Computed values

When a neutral H atom interacting with a neutral Fe atom in vacuum (lowest-energy electronic state found) is calculated with scalar-relativistic r²SCAN, the energy of the next electron configuration found above the lowest (0.25 Å apart) is 0.61 eV, the energy of the next electron configuration found above the lowest (0.3 Å apart) is 0.57 eV, the energy of the next electron configuration found above the lowest (0.35 Å apart) is 0.46 eV, the energy of the next electron configuration found above the lowest (0.4 Å apart) is 0.31 eV, the energy of the next electron configuration found above the lowest (0.45 Å apart) is 0.13 eV and the energy of the next electron configuration found above the lowest (0.5 Å apart) is 0.03 eV.